Simulation summary

CaRu2S2O4 (C2) by LDA → density of states within about 0.4 eV of the Fermi level 0.715 states/eV per atom, largest spin moment on one atom 0.000 μB
Sr2MgAlIn2 (Cm) by MACE-MPA-0 (machine-learned potential) → bulk modulus 32 GPa
Hg4Se3Te (Amm2) by r²SCAN → highest zone-centre vibration of the computed cell 166.3 cm⁻¹
BaCdOSe (P6_3mc) by r²SCAN → calculated smallest direct gap 2.100 eV
MgZnSe2 (P3m1), at 4.5 GPa by PBEsol → calculated smallest direct gap 1.821 eV
MgZnS2 (Pmc21) by PBEsol (remark: without LO-TO splitting) → highest zone-center phonon frequency 351 cm-1
AlGaTe3 (Cc), -1% biaxial strain in the (100) plane by PBEsol → lowest optical phonon at the zone centre (negative if imaginary) 30.50 cm⁻¹
InAl3As3P (Pm) by HSE06 → calculated band gap 1.8 eV
CsK4CuO2Se (P4/mmm), -0.75% uniaxial strain along [001] by r²SCAN → volume 29 Å³/atom
IrPdCuGa (F-43m) by HSEsol+SOC → bulk modulus 225 GPa
MgGa2Se2Te2 (C2) by r2SCANh → calculated band gap 2.5 eV
zinc-blende beryllium oxide, biaxially strained by +1% in the (110) plane by AM05 → calculated band gap 6.7 eV; vs experimental value: unstrained BeO (wurtzite, P63mc): band gap 10.5 eV (approximate value)